## InLiO₂ (No. 166)
MACE-MPA-0 (machine-learned potential) results
G_VRH: 42.73 GPa
E_VRH: 111.3 GPa
elastic constant C11: 219.6 GPa
elastic constant C12: 78.08 GPa
elastic constant C13: 34.87 GPa
elastic constant C33: 142.9 GPa

## TlNi₂S₂ (No. 139), neutral Tl vacancy, supercell of 25 atoms
DFT (PBEsol) results
electronic density of states near the Fermi level (within about 0.4 eV): 0.980 states/eV per atom

## rucklidgeite (PbBi2Te4) (R-3m), sheet, 1 layer
optB88-vdW results
electron effective mass: 0.10 m0

## NaCl-type RbBr, neutral Li in an interstitial position, in the bromine-rich limit, using a cell of 32 atoms
PET-OMat-S (machine-learned potential) results
formation energy E_f: 0.30 eV